Simulation summary

According to r²SCAN, a BiRuSb(010) slab in P2<sub>1</sub>/c (10.2 Å film) has an average nearest-neighbor distance of 2.623 Å, a film thickness (nucleus to nucleus) of 8.995 Å and a minimum interatomic distance of 2.504 Å.

At the PBEsol level, a (0001) slab of AgRu<sub>2</sub>Y<sub>4</sub> (about 8 Å thick (on the ordered crystal's own axes), with Er for the outermost Y) shows an average nearest-neighbor distance of 2.926 Å, a thickness t measured between outermost atomic centres of 6.066 Å and a first-neighbor distance from a substitutional site to the film's host atoms of 3.033 Å.

According to PBEsol, an AlCo<sub>2</sub>Si(110) slab in Fm-3m (3.9 Å film) has an average nearest-neighbor distance of 2.367 Å, a film thickness (nucleus to nucleus) of 2.401 Å and a minimum interatomic distance of 2.330 Å.

According to r²SCAN, an Al<sub>3</sub>Cu<sub>8</sub>(100) slab in C2/m (11.9 Å film) has an average nearest-neighbor distance of 2.514 Å, a film thickness (nucleus to nucleus) of 11.23 Å and a minimum interatomic distance of 2.426 Å.

According to PBEsol, a Sr<sub>2</sub>Ag<sub>2</sub>PBi(11-20) slab in P3m1 (4.6 Å film) has an average nearest-neighbor distance of 2.769 Å, a film thickness (nucleus to nucleus) of 3.685 Å and a minimum interatomic distance of 2.551 Å.

According to r²SCAN, an Ag<sub>4</sub>TeO<sub>5</sub>(001) slab in I4/m (7.8 Å film) has an average nearest-neighbor distance of 2.044 Å, a film thickness (nucleus to nucleus) of 6.508 Å and a minimum interatomic distance of 1.851 Å.

According to r2SCAN+D3(BJ), an ultrathin sheet of ordered In<sub>0.75</sub>Ga<sub>0.25</sub>Se<sub>0.5</sub>S<sub>0.5</sub> in Pm (1 layer) has an average nearest-neighbor distance of 2.493 Å, a thickness t measured between outermost atomic centres of 5.304 Å, a unit-cell edge length a of 3.855 Å and a cell length b of 6.705 Å.

At the r²SCAN level, a ZnTi<sub>2</sub>N(10-10) slab in P6<sub>3</sub>/mmc (10.3 Å film) shows an average nearest-neighbor distance of 2.186 Å, a film thickness (nucleus to nucleus) of 8.836 Å and a minimum interatomic distance of 2.026 Å.

According to HSE06+D3, an ultrathin sheet of ordered MoSe<sub>1.75</sub>S<sub>0.25</sub> in R3m (2 layers) has an average nearest-neighbor distance of 2.464 Å, a thickness t measured between outermost atomic centres of 9.902 Å and an average spacing between neighboring layers of 6.554 Å.

According to r²SCAN, an AgPdSc(010) slab in Cmcm (13.7 Å film) has an average nearest-neighbor distance of 2.780 Å, a film thickness (nucleus to nucleus) of 11.65 Å and a minimum interatomic distance of 2.763 Å.

According to r²SCAN, a VNb<sub>2</sub>Ta<sub>3</sub>C<sub>6</sub>(010) slab in C2/m (9.3 Å film) has an average nearest-neighbor distance of 2.107 Å, a film thickness (nucleus to nucleus) of 7.779 Å and a minimum interatomic distance of 2.006 Å.

At the r²SCAN level, an AlMo(110) slab in Fd-3m (4.4 Å film) shows an average nearest-neighbor distance of 2.554 Å, a film thickness (nucleus to nucleus) of 2.316 Å and a minimum interatomic distance of 2.456 Å.